1. amorphous silicon oxycarbide with 9% C and no H (modelled as Si42C10O64), reaction Si-O + H2S → Si-SH + H-O of one molecule with one Si-O bond, at one 1.67 Å bond picked for a low transition state and for a low product, with the attacked Si bonded to 4 O, and the leaving O to 2 Si at an angle of 133° to the bond: r2SCAN+rVV10 (remark: the glass is a bond-switching model) zero-point energy correction to the pre-reaction complex energy (relative to the free gas and the empty glass) 0.04 eV, ZPE correction to the barrier measured from the separated reactants (free gas and empty glass) 0.00 eV, zero-point energy correction to the reaction energy (relative to the free gas and the empty glass) 0.14 eV
2. a-SrTiO₃, reaction Sr-O + NH3 → Sr-NH2 + H-O of one molecule with one Sr-O bond, single 2.54 Å bond chosen for low ETS, 6 O around the attacked Sr, 1 Ti and 3 Sr around the leaving O, whose other bonds make 98°, 109° and 133° with this one: r2SCAN+rVV10 (remark: a learned potential made the glass; other bonds change too) zero-point energy correction to the pre-reaction complex energy (relative to the free gas and the empty glass) 0.15 eV